Computed values

compound  space group  case  method  remark  result
monoclinic hafnium oxide  -  H–C defect pair (H_i–C_O), on O bonded to 3 Hf at 2.08 Å on average, magnetization 0 μB per cell at charge +3 and 1 μB per cell at charge +2, not the lowest-energy form at charge +2  HSE  it has rearranged away from the named sites; one charge is never the lowest (negative U); from an extrapolated curve; such values missed their lab check  relaxation energy (charge +2, from the geometry of charge +3) 1.02 eV; Huang Rhys factor (charge +2, from the geometry of charge +3) 32
gaseous ZnF2  -  -  PBE0-D3(BJ)  -  Zn-F distance (centre to ligand) 1.718 Å; intrinsic atomic orbital charge on the central Zn 1.54 e; Bader charge on the central Zn 1.38 e
AlN (aluminum nitride)  -  Mn substituting for Al (Mn_Al), charge state +2, 2 unpaired electrons, free-carrier scattering neglected, defect concentration 1 × 10²⁰ cm⁻³  HSE06 (partly with r2SCAN force constants) + T-matrix and Boltzmann transport  the same calculation in r2SCAN missed its lab check on dopants that give free carriers; the defect's scattering is probably a little low; leaves out scattering by the defect's spin or reorientation  mean phonon-defect scattering rate from the force-constant change alone (2 THz) 0.12 ns⁻¹; mean phonon-defect scattering rate from the force-constant change alone (3 THz) 0.62 ns⁻¹; mean phonon-defect scattering rate from the force-constant change alone (4 THz) 1.9 ns⁻¹; mean phonon-defect scattering rate from the force-constant change alone (6 THz) 11 ns⁻¹; mean phonon-defect scattering rate from the force-constant change alone (8 THz) 56 ns⁻¹; mean phonon-defect scattering rate from the force-constant change alone (12 THz) 88 ns⁻¹
free-standing wurtzite (P6_3mc) ZnO(11-20) slab with 3 cation layers  -  clean surface  HSE06 on r2SCAN+rVV10 geometries  not checked against measurements; the k-mesh can miss a band edge  ionisation energy (mean of both faces) 6.90 eV; electron affinity (mean of both faces) 3.71 eV; calculated band gap (counting any surface states) 3.19 eV
the aqueous cleavage of the Ga-O bond of [Ga(OH)3-OSi(OH)3]⁻ (a cluster model of a silicate of Ga) by OH⁻  -  3 further explicit waters, etchant at 1 mol/L, hydrolysis  r2SCAN-D4/SMD//B3LYP-D4  this method missed its lab check; continuum solvation is poor at so high a charge; includes the metal's uptake of water; the metal may hold too few waters; forms with a further bridge, which can be much lower, were left out  Gibbs energy of the reactant complex relative to the separated reactants (25 °C) -11.3 kJ/mol; Gibbs energy of the transition state relative to the separated reactants (Ga-O breaks, 25 °C) 25.0 kJ/mol; Gibbs energy of the product complex relative to the separated reactants (25 °C) 2.7 kJ/mol
LuPtGe  Pnma  r2SCAN structure, axes b < a < c  GGA-PBEsol  -  product ρλ of resistivity and mean free path (constant mean free path, along a) 19.8 ×10⁻¹⁶ Ω m²; product ρλ of resistivity and mean free path (constant mean free path, along b) 11.9 ×10⁻¹⁶ Ω m²; product ρλ of resistivity and mean free path (constant mean free path, along c) 24.8 ×10⁻¹⁶ Ω m²; product ρλ of resistivity and mean free path (constant mean free path, from the conductivity's mean over directions) 17.2 ×10⁻¹⁶ Ω m²
orthorhombic ZrAu3  Pmmn  structure optimized with r2SCAN, axes chosen so that b > c > a  r2SCAN + SOC + Boltzmann transport with a constant relaxation time  the same calculation in r2SCAN missed its lab check on Hall coefficients for a constant mean free path; the mean Hall coefficient's sign depends on the scattering that is assumed; so anisotropic that a polycrystal's value can lie far from the mean  ordinary weak-field Hall coefficient at 295 K (negative if electron-like) (field along a) -3.09 ×10⁻¹⁰ m³/C; ordinary weak-field Hall coefficient at 295 K (negative if electron-like) (field along b) -1.13 ×10⁻¹⁰ m³/C; ordinary weak-field Hall coefficient at 295 K (negative if electron-like) (field along c) -0.968 ×10⁻¹⁰ m³/C; ordinary weak-field Hall coefficient at 295 K (negative if electron-like) (averaged over directions) -1.73 ×10⁻¹⁰ m³/C
amorphous In-Zn-O with In:Zn = 1:3  -  Zn atom (bonded to 4 O; 3.37 Å from the defect) at an O vacancy holding one H (charge -1; as H on metal; the missing O was bonded to 1 In and 3 Zn; nearest metals In at 1.4 Å, Zn at 1.8 Å, Zn at 2.1 Å, Zn at 2.7 Å and Zn at 3.3 Å)  HSE06 on r2SCAN geometries  such values missed their lab check; a learned potential made the glass; it may ionize in a larger cell; metals trap two of the electrons, and in HSE06 such forms are almost never as stable as charge +1  quadrupole coupling C_Q of ⁶⁷Zn 19.5 MHz
V_O in low-density a-InGaZnO4 (4.75 g/cm³)  -  averaged over samples, EF at the CBM, relative to ½O2  HISS  a learned potential made the glass; not checked against measurements  lowest formation energy plus long-range migration barrier (charge +2) 5.40 eV
orthorhombic NiSi (nickel monosilicide)  Pnma  unsupported 3.07-nm-thick nanosheet with (100) faces, made, 48 atomic layers, Si termination top and bottom, bulk-truncated d12(Si–Ni) = 0.87 Å  r²SCAN  not checked against measurements  excess energy over the bulk crystal (0 K) 0.113 eV/atom; excess energy per nominal surface area (0 K) 2.34 J/m²
Si-doped polar orthorhombic Hf0.5Zr0.5O2 (Pca2₁) with Si on 6.25% of cation sites  -  coherent with the (001) plane of the polar phase at 0% biaxial strain, in its own most stable orientation, one SQS supercell (Hf15Zr15Si2O64)  r²SCAN  not checked against measurements  shortest edge of the pseudocubic cell 5.034 Å; middle edge of the pseudocubic cell 5.042 Å; longest edge of the pseudocubic cell 5.320 Å
Ce-doped polar orthorhombic Hf0.25Zr0.75O2 (Pca2₁) with Ce on 3.12% of cation sites  -  no applied stress, one SQS realization with cell contents Zr24Hf7CeO64  GGA-PBEsol  -  lattice constant a 5.259 Å; lattice constant b 5.057 Å; lattice constant c 5.077 Å